DFT results

r2SCAN predicts that CoNiCu in P4/nmm has a hyperbolic bandwidth of 0.00 eV and an absorptive part ε_2 of the interband dielectric function averaged from 800 to 2500 nm of 44. r2SCAN gives MgCu3Al9 in C2/m a hyperbolic bandwidth of 0.00 eV and an absorptive part ε_2 of the interband dielectric function averaged from 800 to 2500 nm of 101. r2SCAN predicts that Ca2MgPd5Zn2 in P4/mbm has a hyperbolic bandwidth of 0.00 eV and an absorptive part ε_2 of the interband dielectric function averaged from 800 to 2500 nm of 33. r2SCAN gives SrLa2Pd4Ge4 in Immm a hyperbolic bandwidth of 0.00 eV and an absorptive part ε_2 of the interband dielectric function averaged from 800 to 2500 nm of 33. r2SCAN predicts that CaYCu2 in P4/mmm has a hyperbolic bandwidth of 0.00 eV and an absorptive part ε_2 of the interband dielectric function averaged from 800 to 2500 nm of 25. r2SCAN gives Ti2TaCu in P4/mmm a hyperbolic bandwidth of 0.00 eV and an absorptive part ε_2 of the interband dielectric function averaged from 800 to 2500 nm of 45. r2SCAN gives Ba2RhGa3 in P63/mmc a hyperbolic bandwidth of 0.00 eV and an absorptive part ε_2 of the interband dielectric function averaged from 800 to 2500 nm of 28. r2SCAN predicts that La3Ag4Al4 in Immm has a hyperbolic bandwidth of 0.00 eV and an absorptive part ε_2 of the interband dielectric function averaged from 800 to 2500 nm of 34.